Simulation summary

crystal; case; theory; remark; result
the gas-phase reaction AuCl(C2H4) → AuCl + C2H4; -; a collision-limit estimate on ωB97M(2)//PBE0-D3(BJ); not checked against measurements; "log10 of an upper bound on the high-pressure rate constant in s⁻¹ (200 °C) -4.7; log10 of an upper bound on the high-pressure rate constant in s⁻¹ (300 °C) -0.8; log10 of an upper bound on the high-pressure rate constant in s⁻¹ (400 °C) 1.9"
the gas-phase reaction SeMe(SiMe3) → SeMe + SiMe3; -; a collision-limit estimate on PBE0-D3(BJ); not checked against measurements; "log10 of an upper bound on the high-pressure rate constant in s⁻¹ (200 °C) -17.3; log10 of an upper bound on the high-pressure rate constant in s⁻¹ (300 °C) -11.1; log10 of an upper bound on the high-pressure rate constant in s⁻¹ (400 °C) -6.7"
gas-phase reaction GeH3(NEtMe) → GeH2(NEtMe) + H; -; a collision-limit estimate on r²SCAN-D4//PBE0-D3(BJ); not checked against measurements; "log10 of an upper bound on the high-pressure rate constant in s⁻¹ (200 °C) -17.8; log10 of an upper bound on the high-pressure rate constant in s⁻¹ (300 °C) -11.7; log10 of an upper bound on the high-pressure rate constant in s⁻¹ (400 °C) -7.5"
gas-phase reaction RhCl(CO)2 → Rh(CO)2 + Cl; -; a collision-limit estimate on ωB97M-V//PBE0-D3(BJ); not checked against measurements; "log10 of an upper bound on the high-pressure rate constant in s⁻¹ (200 °C) -22.7; log10 of an upper bound on the high-pressure rate constant in s⁻¹ (300 °C) -15.8; log10 of an upper bound on the high-pressure rate constant in s⁻¹ (400 °C) -10.9"
gas-phase reaction SnH3(NMe2) → SnH3 + NMe2; -; a collision-limit estimate on CCSD(T)//PBE0-D3(BJ); not checked against measurements; "log10 of an upper bound on the high-pressure rate constant in s⁻¹ (200 °C) -9.7; log10 of an upper bound on the high-pressure rate constant in s⁻¹ (300 °C) -4.8; log10 of an upper bound on the high-pressure rate constant in s⁻¹ (400 °C) -1.4"
gas-phase reaction AuMe3(C2Me2) → AuMe3 + butyne; C2Me2: 2-butyne, butyne: 2-butyne; a collision-limit estimate on PBE0-D3(BJ); not checked against measurements; "log10 of an upper bound on the high-pressure rate constant in s⁻¹ (200 °C) 9.1; log10 of an upper bound on the high-pressure rate constant in s⁻¹ (300 °C) 10.6; log10 of an upper bound on the high-pressure rate constant in s⁻¹ (400 °C) 11.7"
gas-phase reaction [NbI5]2 → 2 NbI5; -; a collision-limit estimate on PBE0-D3(BJ); not checked against measurements; log10 of an upper bound on the high-pressure rate constant in s⁻¹ (200 °C) 11.9
gas-phase reaction ZnHF → ZnH + F; -; a collision-limit estimate on ωB97M-V//PBE0-D3(BJ); not checked against measurements; "log10 of an upper bound on the high-pressure rate constant in s⁻¹ (200 °C) -42.3; log10 of an upper bound on the high-pressure rate constant in s⁻¹ (300 °C) -32.0; log10 of an upper bound on the high-pressure rate constant in s⁻¹ (400 °C) -24.8"